DFT results

PBEsol+U gives the (100) tetragonal NpOSe surface (P4/nmm) (9.5-Å-thick slab) a magnetic moment of 1.00 μB per atom.